Calculations on the complex formed by a lanthanum-site vacancy and substitutional germanium on the lanthanum site in hexagonal lanthana (P-3m1) (charge -1, spin 1/2, about C1 symmetry, nucleus: La with 7 O at 2.35 to 2.69 Å, 2.69 Å from the atom with the most spin) with HSE06 (remark: this charge is never the stable one; the isotropic part lacks core polarization) yield a principal ¹³⁹La hyperfine coupling of smallest magnitude of -11.0 MHz, a lanthanum-139 principal hyperfine constant A_2 (second largest in magnitude) of -11.8 MHz and a lanthanum-139 principal hyperfine constant A_zz (largest in magnitude) of -15.7 MHz.